Computed values

MgNi6V (space group P4/mmm) was studied in r2SCAN, where its mean net atomic charge of Mg from Bader analysis equals 1.59 e, its mean net atomic charge of V from Bader analysis equals 1.17 e and its mean net atomic charge of Ni from Bader analysis equals -0.46 e.
Within r2SCAN+rVV10, Cs4P2S9 (space group C2/c) is found to have a mean net atomic charge of Cs from Bader analysis of 0.82 e, a mean net atomic charge of P from Bader analysis of 1.67 e and a mean net atomic charge of S from Bader analysis of -0.74 e.
Within r2SCAN, YAuZn3 (space group Cmcm) is found to have a mean net atomic charge of Y from Bader analysis of 1.79 e, a mean net atomic charge of Au from Bader analysis of -1.47 e and a mean net atomic charge of Zn from Bader analysis of -0.11 e.
Within r2SCAN, Ag5Zn2Al2 (space group P-1) is found to have a mean net atomic charge of Ag from Bader analysis of -0.47 e, a mean net atomic charge of Zn from Bader analysis of 0.16 e and a mean net atomic charge of Al from Bader analysis of 1.00 e.
CaRh3Sb2 (space group C2/m) was studied in r2SCAN, where its mean net atomic charge of Ca from Bader analysis equals 1.42 e, its mean net atomic charge of Rh from Bader analysis equals -0.57 e and its mean net atomic charge of Sb from Bader analysis equals 0.14 e.
RbHgFe2Br8 (space group P-1) was studied in r2SCAN+U+rVV10, where its mean net atomic charge of Rb from Bader analysis equals 0.87 e, its mean net atomic charge of Hg from Bader analysis equals 0.76 e, its mean net atomic charge of Fe from Bader analysis equals 1.31 e and its mean net atomic charge of Br from Bader analysis equals -0.53 e.
Zr5RhZn4 (space group P4/mmm) was studied in r2SCAN, where its mean net atomic charge of Zr from Bader analysis equals 1.21 e, its mean net atomic charge of Rh from Bader analysis equals -1.71 e and its mean net atomic charge of Zn from Bader analysis equals -1.08 e.
Within r2SCAN, AgOSc3 (space group Pm-3m) is found to have a mean net atomic charge of Sc from Bader analysis of 1.43 e, a mean net atomic charge of Ag from Bader analysis of -2.69 e and a mean net atomic charge of O from Bader analysis of -1.59 e.
NbRhTa4 (space group Cmmm) was studied in r2SCAN, where its mean net atomic charge of Ta from Bader analysis equals 0.35 e, its mean net atomic charge of Nb from Bader analysis equals 0.09 e and its mean net atomic charge of Rh from Bader analysis equals -1.51 e.
Ba4Bi3O11 (space group Amm2) was studied in r2SCAN, where its mean net atomic charge of Ba from Bader analysis equals 1.62 e, its mean net atomic charge of Bi from Bader analysis equals 2.38 e and its mean net atomic charge of O from Bader analysis equals -1.24 e.
Within r2SCAN, Au2MgRh (space group P4/mmm) is found to have a mean net atomic charge of Mg from Bader analysis of 1.64 e, a mean net atomic charge of Rh from Bader analysis of -0.39 e and a mean net atomic charge of Au from Bader analysis of -0.62 e.
Within r2SCAN, Sr2PtIn (space group Amm2) is found to have a mean net atomic charge of Sr from Bader analysis of 1.31 e, a mean net atomic charge of Pt from Bader analysis of -1.80 e and a mean net atomic charge of In from Bader analysis of -0.83 e.
Co4HfSi2 (space group P4_2/mnm) was studied in r2SCAN, where its mean net atomic charge of Hf from Bader analysis equals 1.71 e, its mean net atomic charge of Co from Bader analysis equals -0.26 e and its mean net atomic charge of Si from Bader analysis equals -0.34 e.
Within r2SCAN+rVV10, BaCuLaSSeTe (space group Pnma) is found to have a mean net atomic charge of Ba from Bader analysis of 1.40 e, a mean net atomic charge of La from Bader analysis of 1.81 e, a mean net atomic charge of Cu from Bader analysis of 0.33 e, a mean net atomic charge of Te from Bader analysis of -1.09 e, a mean net atomic charge of Se from Bader analysis of -1.22 e and a mean net atomic charge of S from Bader analysis of -1.23 e.
AuCaS3Y (space group Cmcm) was studied in r2SCAN, where its mean net atomic charge of Ca from Bader analysis equals 1.56 e, its mean net atomic charge of Y from Bader analysis equals 2.01 e, its mean net atomic charge of Au from Bader analysis equals -0.15 e and its mean net atomic charge of S from Bader analysis equals -1.14 e.
Within r2SCAN+rVV10, As2SbSe3Y6 (space group C2/m) is found to have a mean net atomic charge of Y from Bader analysis of 1.75 e, a mean net atomic charge of Sb from Bader analysis of -1.81 e, a mean net atomic charge of As from Bader analysis of -1.99 e and a mean net atomic charge of Se from Bader analysis of -1.56 e.
Within r2SCAN+rVV10, Br6LaPbTl (space group P-31c) is found to have a mean net atomic charge of Tl from Bader analysis of 0.73 e, a mean net atomic charge of Pb from Bader analysis of 1.21 e, a mean net atomic charge of La from Bader analysis of 2.01 e and a mean net atomic charge of Br from Bader analysis of -0.66 e.
Within r2SCAN, Ba7N2Sn3 (space group Cmmm) is found to have a mean net atomic charge of Ba from Bader analysis of 1.19 e, a mean net atomic charge of Sn from Bader analysis of -1.54 e and a mean net atomic charge of N from Bader analysis of -1.86 e.
CrFe2 (space group P-3m1) was studied in r2SCAN, where its mean net atomic charge of Cr from Bader analysis equals 0.35 e and its mean net atomic charge of Fe from Bader analysis equals -0.18 e.
Within r2SCAN+rVV10, C13H10Cl2O3S (space group P-1) is found to have a mean net atomic charge of C from Bader analysis of 0.03 e, a mean net atomic charge of H from Bader analysis of 0.08 e, a mean net atomic charge of O from Bader analysis of -1.32 e, a mean net atomic charge of S from Bader analysis of 3.17 e and a mean net atomic charge of Cl from Bader analysis of -0.22 e.
Within r2SCAN, ScRh2In (space group Fm-3m) is found to have a mean net atomic charge of Sc from Bader analysis of 1.60 e, a mean net atomic charge of Rh from Bader analysis of -1.01 e and a mean net atomic charge of In from Bader analysis of 0.43 e.
Within r2SCAN+rVV10, Bi3Ca5 (space group P6_3/mcm) is found to have a mean net atomic charge of Ca from Bader analysis of 1.30 e and a mean net atomic charge of Bi from Bader analysis of -2.12 e.
Within r2SCAN+rVV10, AuLa2Te5Y (space group Cmc2_1) is found to have a mean net atomic charge of La from Bader analysis of 1.72 e, a mean net atomic charge of Y from Bader analysis of 1.81 e, a mean net atomic charge of Au from Bader analysis of -0.47 e and a mean net atomic charge of Te from Bader analysis of -0.96 e.
LiMo3O16P3 (space group P-1) was studied in r2SCAN+U, where its mean net atomic charge of Li from Bader analysis equals 0.94 e, its mean net atomic charge of Mo from Bader analysis equals 2.75 e, its mean net atomic charge of P from Bader analysis equals 3.90 e and its mean net atomic charge of O from Bader analysis equals -1.31 e.